formula, symmetry, system, functional, remark, result
LaSc5N6, P-3m1, -, DFT-PBEsol, -, density of states within about 0.4 eV of the Fermi level 0.089 states/eV per atom; shear modulus (Hill average) 132.7 GPa; Young's modulus (Hill average) 322.8 GPa; elastic constant C11 352.7 GPa; elastic constant C12 95.57 GPa; elastic constant C13 101.7 GPa
TaNbPt2Pd8, C2/m, -, AM05, -, density of states within about 0.4 eV of the Fermi level 0.674 states/eV per atom
Ti2NbAlC2, P3m1, -, WC, -, density of states within about 0.4 eV of the Fermi level 0.337 states/eV per atom
La2PSb, R-3m, -, MS2, -, density of states within about 0.4 eV of the Fermi level 0.192 states/eV per atom
Sc2BiSbSe2, P4mm, -, N12, -, density of states within about 0.4 eV of the Fermi level 0.448 states/eV per atom; energy of mixing from ScSbSe and ScBiSe in the P4/nmm structure 1.981 meV/atom
Ti3CuN2, P63/mmc, -, DFT-PBEsol, -, density of states within about 0.4 eV of the Fermi level 0.629 states/eV per atom; shear modulus (Hill average) 84.07 GPa; Young's modulus (Hill average) 220.4 GPa; elastic constant C11 353.0 GPa; elastic constant C12 119.9 GPa; elastic constant C13 131.9 GPa
HfNb3Ti2N6, P3m1, -, r2SCAN+SOC, -, density of states within about 0.4 eV of the Fermi level 0.336 states/eV per atom
In3N2P, P3m1, "ε_[11-20] = +1%, uniaxial", HISS, -, "density of states within about 0.4 eV of the Fermi level 0.036 states/eV per atom; energy relative to the unstrained cell 0.790 meV/atom; uniaxial stress, positive in tension 1.378 GPa"
Hf2Zr3NbN6, P-6m2, -, DFT-PBEsol, -, density of states within about 0.4 eV of the Fermi level 0.291 states/eV per atom; shear modulus (Hill average) 166.5 GPa; Young's modulus (Hill average) 416.9 GPa; elastic constant C11 527.3 GPa; elastic constant C12 151.9 GPa; elastic constant C13 151.0 GPa
Zr2VMo, R-3m, -, PBEsol+SOC, -, "density of states within about 0.4 eV of the Fermi level 1.370 states/eV per atom; largest spin moment on one atom 1.823 μB; largest orbital moment on one atom, in size 0.045 μB"
FePtNi10, C2/m, "ε_[010] = -0.8%, uniaxial", r2SCAN+rVV10, -, density of states within about 0.4 eV of the Fermi level 0.948 states/eV per atom; spin polarisation near the Fermi level -69.64 %; largest spin moment on one atom 3.246 μB
Pt4S3Se2Te3, P3m1, -, SCAN, doubtful, density of states within about 0.4 eV of the Fermi level 0.431 states/eV per atom